PBEsol + Boltzmann transport run on D019 Al3Y(0001) under a thin melt-quenched SiO2 layer, layer coverage 39 nm⁻², mean over 2 configurations, surface supercell area 137 Å² (remark: the same calculation in r2SCAN missed its lab check on pure metals; a learned potential made the layer) finished: degree of diffuse electron scattering, 1 - p (0 when purely specular) = 0.758, surface-scattering contribution to the resistivity–thickness product per surface, thick-film limit = 46.18 μΩ cm nm
r²SCAN+rVV10 run on Ge(110) covered with hydrogen except at the reacting site, band of the Ge-H stretch of GeH bonded to four Ge (one mode per cell) at the reacting site after the step GeH3* → GeH* + H2(g) (at two bonded surface atoms (Ge-GeH3 and Ge-H)), slab model with a cell area of 1.4 nm² (remark: the product may have lower forms) finished: mean internuclear distance r of the bonds taking part in the stretch = 1.547 angstrom, Cartesian force constant of the bonded pair projected onto the bond axis = 14.5 eV/Å²
HSE06-D3(BJ)//r²SCAN+rVV10 run on dried amorphous SiO2, with strained, exposed Si and 1.4 free OH per nm², reaction O-H* + PH3 → O-PH2* + H2, 1.45 nm² cell (remark: r2SCAN+rVV10 missed its lab check on barriers; one patch of a glass that a learned potential made; other bonds change too; the slab has a lower form) finished: activation energy Ea referenced to the adsorbed state = 3.34 eV, TS energy relative to separated reactants = 2.62 eV
r²SCAN run on zinc(II) oxide in P63mc, Co_Zn at the (10-10) IDB* inversion domain boundary, defect charge of 0 finished: Q_Bader(Co), site nearest the fault plane = 1.28 e, nearest-neighbour distance of Co at the site closest to the fault plane = 1.958 angstrom, Bader charge of Co far from the fault = 1.28 e, distance between Co and its closest neighboring atom, far from the fault = 1.973 angstrom, relaxation volume at a bulk-like site far from the fault plane = 0.0 Å³
r²SCAN ΔSCF on HSE06 geometries run on Si3N4 on GaN(1-100), N atom (bonded to 4 Ga at 1.95 to 2.00 Å; 1.6 Å into the GaN from the interface) in a stack (remark: atoms' shifts narrowly missed their lab check; one small model of the interface) finished: N 1s CLS vs. mean BE inside GaN = -0.05 eV
ωB97M-V//ωB97X-D3(BJ) run on gaseous Rh(NH2)(OAc), name: (acetato)(amido)rhodium (remark: not checked against measurements) finished: adiabatic electron affinity (anion optimises to a rearranged structure) = 1.64 eV
r²SCAN+rVV10 run on AlMeCl2 adsorbed on hydroxylated anatase TiO2(001), with 4.7 terminal OH per nm², coverage 0.78 per nm², intact (remark: the real surface's reconstruction is left out) finished: surface preparation energy (distortion to the adsorption geometry) = 0.49 eV, deformation energy of the adsorbate = 0.52 eV, interaction energy of the strained adsorbate and surface in the distortion/interaction analysis = -2.92 eV, non-local dispersion part of the adsorption energy = -0.27 eV
r²SCAN run on underdense amorphous InGaZnO4 of density 5.24 g/cm³, Zn atom (bonded to 4 O and 1 H; to 4 O without the defect; 1.77 Å from the defect) at interstitial H (charge -1; as H on metal; nearest metals Ga at 1.6 Å, Zn at 1.8 Å, Ga at 3.0 Å, Zn at 3.2 Å and Ga at 3.3 Å) (remark: such values missed their lab check; a learned potential made the glass; usually not the lowest form at this charge) finished: ⁶⁷Zn NMR quadrupolar coupling parameter C_Q = 28.7 MHz, electric field gradient asymmetry parameter = 0.11
a collision-limit estimate on r²SCAN-D4//PBE0-D3(BJ) with Lindemann falloff run on the gas-phase reaction Al(C2H5)2Cl → Al(C2H5)(CH2)Cl + CH3 (remark: not checked against measurements) finished: log₁₀ kub (s⁻¹), upper bound at T = 300 °C and p(N2) = 100 Pa = -9.3
transition-state theory on CCSD(T)//PBE0-D3(BJ) run on gas-phase reaction NbO(OtBu)3 → NbO(OH)(OtBu)2 + Me2C=CH2 (remark: not checked against measurements) finished: log10 k∞ (s⁻¹) at 200 °C = -10.8, log10 k∞ (s⁻¹) at 300 °C = -6.4, log10 k∞ (s⁻¹) at 400 °C = -3.2
r²SCAN + transition-state theory run on V_O defect in amorphous In-Ga-Zn oxide, In/Ga/Zn = 2/1/2, averaged across samples (remark: a learned potential made the glass; not checked against measurements) finished: lg(D / cm² s⁻¹) at 100 °C for q = +2 = -20.6, lg(D / cm² s⁻¹) at 200 °C for q = +2 = -16.7, lg(D / cm² s⁻¹) at 300 °C for q = +2 = -14.1, lg(D / cm² s⁻¹) at 400 °C for q = +2 = -12.3
rev-vdW-DF2 run on a single Mo adatom on TiN(111), with a full layer of O in the places of the next N (remark: the same calculation in r2SCAN+rVV10 missed its lab check on metal adatoms; an idealized termination) finished: adatom binding energy relative to the free atom (negative = bound) = -3.726 eV
r²SCAN+rVV10//rev-vdW-DF2 run on elementary step SiBrI3* + * → SiBrI2* + I* on Mo3Si(110) with Si termination (remark: the same calculation in rev-vdW-DF2 missed its lab check; the barrier may be too low, as DFT didn't follow the whole path; it probably has a faster way to split) finished: transition-state energy relative to the adsorbed reactant = 0.19 eV, transition-state level on the energy profile, with the gas-phase reactant as zero = -2.20 eV
r²SCAN run on polar orthorhombic (Pca21) ZrO2 with Ca on 3.12% of the cation sites and compensating vacancies on 1.56% of the O sites, (111) film at +2% biaxial strain, one quasi-random Zr31CaO63 cell, lowest unconstrained path found for polarization reversal in 32 formula units (remark: not checked against measurements) finished: energy barrier for polarization reversal = 13.6 meV per formula unit
vdW-DF2 run on GeH4/RuAl(110), clean surface, coverage 1.00 per nm², reacted: split into GeH2 (on Ru) and 2 × H (on Ru), 2 Ge-H bonds opened finished: closest bonding distance of adsorbate Ge to surface Ru = 2.57 angstrom
PBE0-D3(BJ) run on gaseous ZrMe (remark: a ground state's spin is unsure) finished: magnitude of the dipole moment = 0.96 D, E(HOMO) = -4.48 eV, calculated E_gap (HOMO-LUMO) = 2.81 eV, zero-point vibrational energy (ZPVE) = 84.8 kJ mol⁻¹, S°_298 = 270 J/(mol K), harmonic ν̃ of the most intense IR band = 494 cm^-1